| compound | case | method | remark | result |
|---|---|---|---|---|
| reaction Al(CH3)3* → Al(CH3)2* + CH3* on Ru(10-15) precovered with 2.4 Me-amd per nm² | 1.69 nm² cell, Me-amd: N,N'-dimethylacetamidinate | optB88-vdW//rev-vdW-DF2 | the same calculation in rev-vdW-DF2 missed its lab check on clean surfaces' barriers; an adsorbed state may be short-lived; it may split as it lands; the barrier may be far too high, as the path may not begin at the reactant's lowest pose | activation energy from the adsorbed reactant 0.67 eV |
| the reaction MoO2Br2* → MoO2Br* + Br* on Mo(321) precovered with 12.6 NH per nm² | 1.11 nm² cell | rev-vdW-DF2 | this method missed its lab check on clean surfaces' barriers; it may split as it lands; a ligand has nearly left the adsorbed molecule | activation energy from the adsorbed reactant 0.14 eV |
| IrCl(CO)3(a) → Ir(CO)3(a) + Cl(a) on the Ir(111) surface with a preadsorbed silicon density of 7.8 atoms/nm² | cell cross-section 1.03 nm^2 | RPBE//rev-vdW-DF2 | a bond is so stretched that an adsorbate may be little more than its pieces; it may split as it lands; the surface itself rearranges | activation energy from the adsorbed reactant 0.00 eV |
| the reaction Rh(CH2CHCH2)(CO)2* → Rh(CH2CHCH2)(CO)* + CO* on Rh(111) precovered with 9.9 H per nm² | 1.01 nm² cell | RPBE//rev-vdW-DF2 | - | activation energy from the adsorbed reactant 0.13 eV; apparent activation energy relative to the gas-phase reactant -1.18 eV; TS energy shift, covered minus clean surface, gas-referenced 0.23 eV |